According to DFT-r2SCAN, Ba2Ca3C3P2 (space group Pnma) has a volume of 22.6 Å³ per atom.
At the DFT-r2SCAN level, Ni₅Pt₆ (space group P1) shows a density of 16.38 g/cm³, an energy above competing phases of 48 meV/atom, a cohesive energy of 5.30 eV/atom and a states at Fermi level of 0.79 per eV per atom.
At the DFT-HSE06 level, K₃Ta(O₂)₄ (space group I4̄2m) shows a computed band gap of 5.47 eV.
According to DFT-r2SCAN, B2 LaIn has a density of 6.80 g/cm³, a cohesive energy of 3.81 eV/atom and a states at Fermi level of 0.423 per eV per atom.
According to DFT-r2SCAN, Fe₆RuRh (space group Pmma) has a density of 9.07 g/cm³, an energy above competing phases of 86 meV/atom, a cohesive energy of 4.96 eV/atom and a states at Fermi level of 0.73 per eV per atom.
At the DFT-r2SCAN level, LiTa₃Os₄ (space group Im3̄m) shows a volume of 15.2 Å³ per atom.
At the DFT-r2SCAN level, the point defect Vac_{N}× in Al₃₈VN₃₉ (space group Cm) shows a change of the net moment by a vacancy of 1 μB.
At the DFT-r2SCAN level, the point defect V_{Nb}× in SrNb₃Cl₃F₆ (space group C2/m) (Nb-rich) shows a formation energy of 2.95 eV.
At the DFT-r2SCAN level, the (101) surface of Sc2ZrMoN4 (space group Pmmn) shows a surface energy of 2.24 J/m².
According to r2SCAN+rVV10, KGaSiSe4 (space group I222) has a shear modulus of 13 GPa and a Young's modulus of 32 GPa.
According to DFT-r2SCAN, LaRuGe (space group P4/nmm) has a net magnetic moment of 0.00 μB per atom.
At the r2SCAN+U+rVV10 level, CuNiF₆ (space group R3̄) shows a formation energy of -1.74 eV per atom.
At the r2SCAN+rVV10 level, Cu₂HgSnSeS₃ (space group Cm) shows an elongation of the equilibrium shape of 1, a flatness of the equilibrium shape of 1.16, a mean surface energy of the equilibrium shape of 0.54 J/m², a formation energy of a 5 nm particle of -0.278 eV per atom and a sphericity of the equilibrium shape of 0.95.
At the DFT-r2SCAN level, WNiBe (space group Ama2) shows a formation energy of -0.21 eV per atom.
According to r2SCAN+U, Al₂VO₄ (space group Imma) has a density of 4.17 g/cm³ and an energy above competing phases of 60 meV/atom.
At the DFT-r2SCAN level, Sc₃B₂CHF (space group P3m1) shows a shear modulus of 104 GPa and a Young's modulus of 245 GPa.